DFT results

Formula & Symmetry & Functional & Remark & Mixing enthalpy with respect to C2/m HfH2Se2 and C2/m HfH2S2 [meV per atom] \\
\hline
HfH2SeS & C2/m & r²SCAN+D3(BJ) & - & 0.783 \\
Hf2H4SeS3 & Cm & RPA@r²SCAN & doubtful: the cell and its end members may not have kept one structure & 3.120 \\
Hf2H4Se3S & Cm & LDA & doubtful: it includes the strain energy of another functional's geometry & -0.320 \\